Task: estimate the harmonic transition-state theory on rev-vdW-DF2 result for the reaction Rh(CH2CHCHCH2)(Cp)* + O* → Rh(CH2CHCHCH2)* + cyclo[CH(O)CHCHCHCH]* on Rh(111) precovered with 10.2 O per nm² (1.57 nm² cell) (remark: this method missed its lab check on clean surfaces' barriers; an adsorbate's ring lies on the surface, and has nearly left its metal; the barrier may be too high, as the path starts above the reactants' lowest state; the barrier may be too low, as DFT didn't follow the whole path; DFT didn't follow the whole path; may be too fast, as any rise to the separated fragments isn't counted).
Answer: log10 of the forward rate constant in s⁻¹ (200 °C, per site at unit coverages) -5.6, log10 of the forward rate constant in s⁻¹ (300 °C, per site at unit coverages) -2.3 and log10 of the forward rate constant in s⁻¹ (400 °C, per site at unit coverages) 0.1

Q: What does harmonic transition-state theory on r2SCAN+rVV10//rev-vdW-DF2 give for Ir(CH<sub>2</sub>CHCH<sub>2</sub>)(a) → Ir(CH<sub>2</sub>CCH<sub>2</sub>)(a) + H(a) on the Ir(111) surface with a preadsorbed nitrogen density of 5.8 atoms/nm² (1.03 nm² cell) (remark: the same calculation in rev-vdW-DF2 missed its lab check on clean surfaces' barriers; the barrier may be too low, as DFT didn't follow the whole path; DFT didn't follow the whole path)?
A: The log10 of the forward rate constant in s⁻¹ (200 °C) is -2.6, the log10 of the forward rate constant in s⁻¹ (300 °C) is 0.3, the log10 of the forward rate constant in s⁻¹ (400 °C) is 2.4 and the log10 of the backward rate constant in s⁻¹ (300 °C, per site at unit coverages) is 8.6.

Task: estimate the harmonic transition-state theory on r2SCAN+rVV10//rev-vdW-DF2 result for the dissociation of adsorbed BI<sub>3</sub> into adsorbed BI<sub>2</sub> and I on Mo(321) (remark: the same calculation in rev-vdW-DF2 missed its lab check on barriers; an adsorbate has partly split; the saddle is mainly another motion than the bond's breaking; a reactant or product has no intact minimum; further bonds break past the saddle).
Answer: log10 of the forward rate constant in s⁻¹ (200 °C) 10.1, log10 of the forward rate constant in s⁻¹ (300 °C) 10.5 and log10 of the forward rate constant in s⁻¹ (400 °C) 10.8